Computed values

MACE-MPA-0 (machine-learned potential) predicts that hcp Zr has a softest optical mode frequency at q = 0 (negative if unstable) of 63.61 cm^-1.
DFT (PBEsol) predicts that wurtzite ZnS in P6_3mc has a softest optical mode frequency at q = 0 (negative if unstable) of 69.06 cm^-1, a mean high-frequency relative permittivity of 5.991, a zero-frequency electronic refractive index (directional average) of 2.448 and a Δn (n_e − n_o) of 0.026. In experiments on ZnS (phase not stated), the electronic permittivity is 5.105 and the refractive index is 2.37 (single value). In experiments on ZnS (wurtzite, P63mc), the size of the birefringence is 0.004 (single crystal, at 1400 nm).
PET-OMat-S (machine-learned potential) predicts that hexagonal magnesium molybdenum boride (Mg2MoB6) in P6/mmm has a softest optical mode frequency at q = 0 (negative if unstable) of 117.3 cm^-1.
SevenNet-l3i5 (machine-learned potential) predicts that NaLaTi2O6 in P4/mmm has a softest optical mode frequency at q = 0 (negative if unstable) of -57.60 cm^-1.
MACE-MPA-0 (machine-learned potential) predicts that PbZnH4 in P4/mmm (remark: doubtful: it relaxed to a cell whose proportions differ from the given one's by over 8%) has a softest optical mode frequency at q = 0 (negative if unstable) of -637.2 cm^-1.
DFT (PBEsol) gives orthorhombic LiScSTe in Pmm2 (-3% biaxial strain in the (001) plane) a softest optical mode frequency at q = 0 (negative if unstable) of 93.39 cm^-1.
MACE-MPA-0 (machine-learned potential) gives monoclinic yttrium hafnium niobium oxide (Y2HfNbO7) in Cm a softest optical mode frequency at q = 0 (negative if unstable) of -35.21 cm^-1.
PBEsol+D3 gives trigonal ordered Mg0.5Zn0.5O in P3m1 a softest optical mode frequency at q = 0 (negative if unstable) of 129.0 cm^-1.
MACE-MPA-0+D3(BJ) (machine-learned potential) predicts that zincblende GaSb (+1.6% biaxial strain in the (110) plane) has a softest optical mode frequency at q = 0 (negative if unstable) of 201.9 cm^-1.
PET-OMat-S (machine-learned potential) gives trigonal Al3As2Sb in P3m1 (+0.5% biaxial strain in the (10-10) plane) a softest optical mode frequency at q = 0 (negative if unstable) of 51.76 cm^-1.
PET-OMat-S (machine-learned potential) gives trigonal MoSiC2 in P3m1 (-1.5% uniaxial strain along [0001]) a softest optical mode frequency at q = 0 (negative if unstable) of 136.1 cm^-1.
PET-MAD-S 1.6 (machine-learned potential) predicts that monoclinic vanadium tungsten silicide (VWSi4) in C2/m has a softest optical mode frequency at q = 0 (negative if unstable) of 206.9 cm^-1.
SevenNet-l3i5 (machine-learned potential) gives Ba2TiSnO6 in Fm-3m a softest optical mode frequency at q = 0 (negative if unstable) of 116.4 cm^-1.
PET-OMAD-S (machine-learned potential) gives rhombohedral ZrSiGeC in R3m a softest optical mode frequency at q = 0 (negative if unstable) of 75.38 cm^-1.
MACE-MPA-0 (machine-learned potential) gives cubic magnesium nickel arsenide (Mg3Ni3As4) in P-43m a softest optical mode frequency at q = 0 (negative if unstable) of 70.40 cm^-1.
DFT (PBEsol) predicts that rhombohedral manganese zirconium titanium oxide (Mn2ZrTiO6) in R3 has a softest optical mode frequency at q = 0 (negative if unstable) of 149.7 cm^-1.
PW91 predicts that tetragonal barium titanium tantalum oxide (Ba2TiTaO6) in P4/mmm has a softest optical mode frequency at q = 0 (negative if unstable) of 100.2 cm^-1.
PET-OMat-S (machine-learned potential) predicts that orthorhombic titanium nickel silicide (Ti3NiSi8) in Cmmm has a softest optical mode frequency at q = 0 (negative if unstable) of 40.21 cm^-1.
MACE-MPA-0 (machine-learned potential) gives wurtzite Si0.5Ge0.5 (-2.4% uniaxial strain along [0001]) a softest optical mode frequency at q = 0 (negative if unstable) of 91.32 cm^-1.
WC gives rhombohedral sodium mercury arsenide (Na4HgAs2) in R-3m a softest optical mode frequency at q = 0 (negative if unstable) of 43.07 cm^-1.
PET-MAD-S 1.6 (machine-learned potential) predicts that hexagonal AgAl intermetallic in P-6m2 has a softest optical mode frequency at q = 0 (negative if unstable) of 116.5 cm^-1.
PBE+D3(BJ) predicts that trigonal In4TeSe2S in P3m1 has a softest optical mode frequency at q = 0 (negative if unstable) of 16.16 cm^-1.
MACE-MPA-0 (machine-learned potential) gives C15 YIr2 (-1.5% biaxial strain in the (001) plane) a softest optical mode frequency at q = 0 (negative if unstable) of 76.69 cm^-1.
MACE-MPA-0 (machine-learned potential) gives monoclinic silver chromium tungsten sulfide (AgCrWS4) in P2/m a softest optical mode frequency at q = 0 (negative if unstable) of -102.6 cm^-1.
MACE-MPA-0 (machine-learned potential) gives In5GaAs6 in P-4m2 (at 1.5 GPa) a softest optical mode frequency at q = 0 (negative if unstable) of 39.06 cm^-1.
DFT (PBE) gives orthorhombic La4N2Se3 in Pnnm (on the lattice of La4N2S3) a softest optical mode frequency at q = 0 (negative if unstable) of 27.39 cm^-1.
PET-OMat-S (machine-learned potential) predicts that Nb3WC2 in Cm has a softest optical mode frequency at q = 0 (negative if unstable) of 129.5 cm^-1.
DFT (PBEsol) gives hexagonal niobium carbide (NbC) in P6_3/mmc a softest optical mode frequency at q = 0 (negative if unstable) of 241.6 cm^-1.
PET-OMat-S (machine-learned potential) predicts that hexagonal Ba2Hf2As3Br3 in P-6m2 has a softest optical mode frequency at q = 0 (negative if unstable) of -31.95 cm^-1.
PET-OMat-S (machine-learned potential) gives tetragonal ordered Sn0.5Ge0.25Si0.25 in P-4m2 (-1.5% biaxial strain in the (001) plane) a softest optical mode frequency at q = 0 (negative if unstable) of 53.16 cm^-1.
vdW-DF-cx predicts that 1T-TiSe2 (+1% biaxial strain in the (0001) plane, other dimensions held) has a softest optical mode frequency at q = 0 (negative if unstable) of 129.3 cm^-1.
PET-OMAD-S (machine-learned potential) gives monoclinic indium yttrium aluminum nitride (In2YAlN4) in Pm a softest optical mode frequency at q = 0 (negative if unstable) of 83.97 cm^-1.